anatase TiO$_2$ in I4$_1$/amd, Cr$_\text{Ti}$, charge +2, spin 1, about Cs symmetry, nucleus: Cr with 6 O at 1.62 to 2.06 Å, part of the defect and with the most spin by DFT-HSE06 (remark: not checked against measurements; a lower, rearranged state exists; the ground state is unsure) → quadrupole coupling eQVzz/h of ⁵³Cr -18.5 MHz, field-gradient asymmetry η 0.69
diamond-cubic Ge in Fd$\bar{3}$m, Cr$_\text{i}$, at the measured lattice, charge +1, spin 5/2, about Td symmetry, nucleus: Cr with 10 Ge at 2.57 to 2.86 Å, part of the defect and with the most spin by PBEsol on HSE06 geometries (remark: not checked against measurements) → quadrupole coupling eQVzz/h of ⁵³Cr 0.00 MHz